DFT results

[DFT (PBEsol)] a 5-atom Mo cluster on monolayer MoS2, unreacted with the surface (remark: the same calculation in r2SCAN+rVV10 missed its lab check; rests on an intact structure that is metastable against reacting with the surface; the flat form isn't level): energy of the heaped or upright form less the flat-lying form = -1.69 eV
[r²SCAN+rVV10] adsorbed cobalt cluster of 5 atoms on clean TiN(100), unreacted with the surface (remark: this method missed its lab check): energy of the heaped or upright form less the flat-lying form = -0.73 eV